Task: estimate the HSE06 ΔSCF on r2SCAN+rVV10 geometries result for an F atom (bonded to Si of the surface) of reacted MoF6 (split into CH3F5Mo (with CH3 from the slab, with no bond to the surface) and F (on Si)) on amorphous SiO2 with 2.1 OSiMe3 and 2.1 OH per nm² (coverage 0.69 per nm²) (remark: not checked against measurements; one small patch, and a learned potential made the glass; the surface is metastable, as it has a lower form; other products may be lower).
Answer: chemical shift ΔEb of the fluorine 1s binding energy relative to fluorine bonded to molybdenum in MoF6 vapour -1.67 eV

Task: estimate the HSE06 ΔSCF on r2SCAN+rVV10 geometries result for an F atom (bonded to Al of the surface; F-surface Al 1.64 Å) of reacted MoF6 (split into F4Mo (on Al and O) and 2 × F (on Al)) on clean α-Al2O3(0001) (adsorbate coverage of 0.73 per nm²) (remark: not checked against measurements; other products may be lower).
Answer: chemical shift ΔEb of the fluorine 1s binding energy relative to fluorine bonded to molybdenum in MoF6 vapour -3.87 eV